DFT results

According to rVV10, rhombohedral Y₅C (space group R3̄m) has an average volume per atom of 27.9 Å^3/atom.